Simulation summary

## elemental silicon-I, hafnium at an interstitial site (Hfᵢ), charge +1, spin 3/2, about Td symmetry, nucleus: Si with 4 Si at 2.32 to 2.35 Å, 4.84 Å from the atom with the most spin, mean of 4 alike
r²SCAN on HSE06 geometries results
remark: the isotropic part lacks core polarization
²⁹Si isotropic hyperfine coupling constant: -8.17 MHz
²⁹Si dipolar hyperfine coupling T (A∥ = a_iso + 2T): -0.28 MHz

## quartz (silicon(IV) oxide) [P3₂21, trigonal], iron at an interstitial site (Feᵢ), charge +2, spin 2, about C1 symmetry, nucleus: Si with 4 O at 1.60 to 1.68 Å, 3.6 Å from the atom with the most spin
PBEsol on HSE06 geometries results
remark: the isotropic part lacks core polarization
²⁹Si isotropic hyperfine coupling constant: -1.68 MHz
²⁹Si dipolar hyperfine coupling T (A∥ = a_iso + 2T): -0.38 MHz

## Si2N2O [Cmc21], Sn on Si's site, charge -1, spin 1/2, about C1 symmetry, nucleus: Si with 1 O at 1.62 Å and 3 N at 1.72 to 1.75 Å, 3.02 Å from the atom with the most spin
HSE06 results
remark: this charge is never the stable one; the isotropic part lacks core polarization
²⁹Si isotropic hyperfine coupling constant: 12.0 MHz
²⁹Si dipolar hyperfine coupling T (A∥ = a_iso + 2T): -0.81 MHz

## β-trisilicon tetranitride [P6₃/m, hexagonal], iron substitutional on silicon (FeSi), charge -2, spin 2, about Cs symmetry, nucleus: Si with 4 N at 1.65 to 1.76 Å, 3.02 Å from the atom with the most spin, mean of 2 alike
PBEsol on HSE06 geometries results
remark: the isotropic part lacks core polarization
²⁹Si isotropic hyperfine coupling constant: -1.61 MHz
²⁹Si dipolar hyperfine coupling T (A∥ = a_iso + 2T): -0.57 MHz

## 4H-SiC [P63mc], B on Si's site next to a vacancy of C, 4H polytype, charge 0, spin 1/2, on the hexagonal site of C and the quasi-cubic site of Si, about Cs symmetry, nucleus: Si with 4 C at 1.88 Å, 3.04 Å from the atom with the most spin
r²SCAN on HSE06 geometries results
remark: the isotropic part lacks core polarization
²⁹Si isotropic hyperfine coupling constant: -25.7 MHz
²⁹Si dipolar hyperfine coupling T (A∥ = a_iso + 2T): -2.25 MHz

## hafnium(IV) silicate [I4₁/amd, tetragonal], silicon-site vacancy (VSi), charge -2, spin 1, about C2 symmetry, nucleus: Si with 4 O at 1.62 to 1.63 Å, 3.73 Å from the atom with the most spin, mean of 2 alike
DD-PBE0 on HSE06 geometries results
remark: this charge is never the stable one; the isotropic part lacks core polarization
²⁹Si isotropic hyperfine coupling constant: -12.6 MHz
²⁹Si dipolar hyperfine coupling T (A∥ = a_iso + 2T): -1.40 MHz